Simulation summary

Mn substituting for Si at the coincidence interface of C54 TiSi2(001) with two sheets of graphene, one solute atom per 0.59 nm², matched at 1:4 surface cells, rotated by 0.1°, graphene strained by -2.8% and -3.4%, with a the shortest axis and c the longest
functional: rev-vdW-DF2
remark: not checked against measurements; an idealized interface, with no sites tried inside the graphene
solute binding energy at the most stable site relative to a substitutional site in bulk TiSi2, negative if bound: -1.75 eV